Calculated properties

When zirconium germanate (ZrGeO4) in #4 is calculated with rigid-ion Morse (force field) (remark: doubtful: it relaxed to a cell whose proportions differ from the given one's by over 8%), the GH is 121.5 GPa, the E_Hill is 315.0 GPa, the Poisson's ratio (Voigt–Reuss–Hill average) is 0.297, the speed of sound (longitudinal, polycrystalline) is 8.552 km s⁻¹, the S-wave velocity of the polycrystalline material is 4.599 km s⁻¹ and the elastic-constant Debye temperature TD is 687.8 K. We ran GGA-PBE on a free-standing 2D crystal of TaSnS4 (-1.2% biaxial strain in its plane) and found that its calculated bandgap energy is 0.00 eV. When In5AlN6 in Cm is calculated with GGA-PBE, the ΔHf is -0.25 eV per atom. We ran HSE06 on a free-standing 2D crystal of molybdenum ditelluride (MoTe2) (-2.4% biaxial strain in its plane) and found that its electron affinity (EA) is 3.52 eV.